DFT results

At the r2SCAN level, Pd3PtAl4 [I4/mmm, #139] shows a width of the hyperbolic range of photon energy of 0.00 eV, a chroma C* of 35, a lightness L* of 72, a redness a* of 31, a yellowness b* of 15 and a least plasma energy over polarisations of 7.64 eV.

According to r2SCAN, KNaTa2O6 [Fm-3m, #225] has a density of 6.91 g/cm³, an energy above competing phases of 14 meV/atom and a cohesive energy of 6.39 eV/atom.

According to the Bethe-Salpeter equation (on r2SCAN's bands, from G0W0's gap), Li2MgTaNb3O8 [R-3m, #166] (gap: G0W0) has a calculated photon energy of the first bright exciton (counted from G0W0's gap) of 2.41 eV.

At the PBEsol level, Na2CaNb3N6 [C2/m, #12] shows a net moment of 0.00 μB per atom.

According to r2SCAN, Sn5Sb6 [R-3m, #166] has a shear modulus of 17 GPa and a Young's modulus of 46 GPa.

According to r2SCAN+rVV10, TlSe-type thallium indium ditelluride (temperature: 300) has a lattice thermal conductivity in its best direction at 300 K by the Boltzmann equation in r2SCAN of 1.01 W/(m K), a mean lattice thermal conductivity with one isotope of each element at 300 K by the Boltzmann equation in r2SCAN of 0.55 W/(m K), a share of the heat-carrying phonons' scattering that is by four-phonon collisions at 300 K by the Boltzmann equation in r2SCAN of 28.7 %, a free path beyond which half of the heat is carried at 300 K by the Boltzmann equation in r2SCAN of 3.9 nm, a lattice thermal conductivity along a at 300 K by the Boltzmann equation in r2SCAN of 0.31 W/(m K) and a lattice thermal conductivity along b at 300 K by the Boltzmann equation in r2SCAN of 0.31 W/(m K). In experiments on TlInTe2 (I4/mcm), the thermal conductivity is 0.46 W/(m K) (303 K, lattice part).

At the HSE06 level, CaOs2O6 [P42/mnm] shows a calculated band gap of 1.46 eV.

At the r2SCAN level, Ge4TeO11 [P-1, #2] (temperature: 300) shows a lattice thermal conductivity in its best direction at 300 K by the Boltzmann equation in r2SCAN of 15.14 W/(m K), a mean lattice thermal conductivity with one isotope of each element at 300 K by the Boltzmann equation in r2SCAN of 13.02 W/(m K), a share of the heat-carrying phonons' scattering that is by four-phonon collisions at 300 K by the Boltzmann equation in r2SCAN of 2.8 %, a free path beyond which half of the heat is carried at 300 K by the Boltzmann equation in r2SCAN of 62.2 nm, a lattice thermal conductivity along a at 300 K by the Boltzmann equation in r2SCAN of 10.64 W/(m K) and a lattice thermal conductivity along b at 300 K by the Boltzmann equation in r2SCAN of 13.16 W/(m K).

According to r2SCAN, BaTi5N6 [P4/nmm, #129] has a width of the hyperbolic range of photon energy of 0.48 eV, a chroma C* of 22, a lightness L* of 58, a redness a* of 21, a yellowness b* of 6 and a least plasma energy over polarisations of 0.19 eV.

According to r2SCAN, Mo4N3 [Imm2, #44] has a resistivity at 300 K of a square wire 8 nm wide in r2SCAN, with any correction for spin-orbit coupling of 47.9 μΩ cm, a Drude lifetime of the electrons at 300 K in r2SCAN, with any correction for spin-orbit coupling of 5.4 fs, a phonon-limited resistivity at 77 K by Ziman's formula in r2SCAN, with any correction for spin-orbit coupling of 5.49 μΩ cm, a plasma energy in r2SCAN, with any correction for spin-orbit coupling of 4.23 eV, a rise of the phonon-limited resistivity with temperature at 300 K in r2SCAN, with any correction for spin-orbit coupling of 0.411 % per K and a ratio of the highest to the lowest resistivity by direction of 2.11.

According to r2SCAN+rVV10, K3Mo2O7 [I4/mmm, #139] has a volume of 13.4 Å³ per atom.

According to r2SCAN, NbMn [Pm-3m] has a calculated band gap of 0.00 eV.

At the HSE06 level, NaSiB6 [Imma] shows a calculated least direct gap of 3.05 eV.

At the Boltzmann equation in PET-MAD, on a structure that the potential relaxed and DFT didn't level, barium metasilicate [C2/c, #15] (temperature: 300) shows a mean lattice thermal conductivity at 300 K by the Boltzmann equation in a learned potential of 2.45 W/(m K), a lattice thermal conductivity in its best direction at 300 K by the Boltzmann equation in a learned potential of 2.60 W/(m K), a lattice thermal conductivity in its worst direction at 300 K by the Boltzmann equation in a learned potential of 2.33 W/(m K), a ratio of the best direction's lattice thermal conductivity to the worst's at 300 K by the Boltzmann equation in a learned potential of 1.12, a mean lattice thermal conductivity with one isotope of each element at 300 K by the Boltzmann equation in a learned potential of 2.46 W/(m K) and a mean width of the phonons, as a share of their frequency, at 300 K by the Boltzmann equation in a learned potential of 2.05 %.

According to phonons alone in r2SCAN, at 300 K, dibarium nitride [R-3m, #166] (spin-orbit: if heavy) has a phonon-limited resistivity at 300 K in r2SCAN, with any correction for spin-orbit coupling of 65.21 μΩ cm and a mean free path of electrons at 300 K in r2SCAN, with any correction for spin-orbit coupling of 7.9 nm.

According to r2SCAN with the gap of HSE06, with independent particles, BaFe2S3 [Pmc21] (gap: HSE06, wavelength: 193, period: 100, width: 30, height: 150) has a film's refractive index n at 193 nm of 2.23 and a film's extinction coefficient k at 193 nm of 1.28.

At the r2SCAN+rVV10 level, the (101) KMg2SbP surface [P4/nmm, #129] shows a surface energy of 0.43 J/m².

At the r2SCAN level, the (11-22) surface of LaIr3SiB [P-6m2] shows a surface energy of 1.61 J/m².

At the r2SCAN level, the (100) surface of CuBe [P213] shows a work function of 4.64 eV.

According to r2SCAN+rVV10, Ga2TeS4 [I4/m] (temperature: 300) has a lattice thermal conductivity along c at 300 K by the Boltzmann equation in r2SCAN of 8.22 W/(m K).

According to HSE06, on the structure from r2SCANh, of the electrons alone, at long wavelengths, Zn3Si2P4Te [C2, #5] has a refractive index in HSE06 of 2.999 and a birefringence in HSE06 of 0.008.

At the strained cells' levels (r2SCAN, without spin-orbit coupling) level, Cu3Hg2Ga3Si4Te16 [P-4, #81] (temperature: 600, bands: hse06, carriers: electrons, doping: 19) shows an electrons' deformation potential of 3.6 eV.

At the r2SCAN level, V2PdAg2N [P-3m1, #164] shows a volume of 13.5 Å³ per atom.

According to HSE06, BaWNF5 [Pna2_1, #33] has a net moment of 0.00 μB per atom.

According to r2SCANh, Zn3HfTi2N6 [P31m, #157] has a volume of 11.1 Å³ per atom.

At the Meep, on r2SCAN+rVV10 with the gap of HSE06 level, Cs2In2TeS3 [Cm, #8] shows a wire-grid extinction ratio at 193 nm of 31.2 dB and a wire-grid transmittance at 193 nm of 27 %.

According to Boltzmann equation in PET-MAD, on a structure that the potential relaxed and DFT didn't, Ba2OsO6 [P-3m1, #164] (temperature: 300, grain: 50) has a mean lattice thermal conductivity at 300 K by the Boltzmann equation in a learned potential of 3.86 W/(m K), a lattice thermal conductivity in its best direction at 300 K by the Boltzmann equation in a learned potential of 4.36 W/(m K), a lattice thermal conductivity in its worst direction at 300 K by the Boltzmann equation in a learned potential of 2.86 W/(m K), a ratio of the best direction's lattice thermal conductivity to the worst's at 300 K by the Boltzmann equation in a learned potential of 1.52, a mean lattice thermal conductivity with one isotope of each element at 300 K by the Boltzmann equation in a learned potential of 3.89 W/(m K) and a mean width of the phonons, as a share of their frequency, at 300 K by the Boltzmann equation in a learned potential of 2.12 %.

According to r2SCAN, ScNbN2 [R-3m, #166] has a calculated band gap of 0.00 eV.

According to r2SCAN+rVV10, Bi8Te [Pnma, #62] has an energy of formation of -0.03 eV per atom.

According to r2SCAN, the (0001) surface of TlLaSe2 [R-3m] (another cut) (remark: may be polar) has a surface energy of 0.68 J/m².

At the r2SCAN level, WC-type ZrSe [P-6m2, #187] shows a net moment of 0.00 μB per atom.

According to AMSET without the carriers' screening of phonons (r2SCAN's bands fitted to HSE06's, with spin-orbit coupling), tungsten trioxide [P2_1/c, #14] (temperature: 900, bands: hse06, carriers: electrons, doping: 19) has a Seebeck coefficient with 10¹⁹ electrons per cm³ at 900 K by AMSET of -449 μV/K, a peak power factor with electrons at 900 K by AMSET of 8.1 μW/(cm K²), a peak power factor with electrons at 900 K by AMSET along the best axis of 10.9 μW/(cm K²), a ratio of the best axis's peak power factor with electrons at 900 K by AMSET to the worst axis's at that doping of 2.5 and a peak figure of merit with electrons at 900 K for an assumed lattice of 0.46.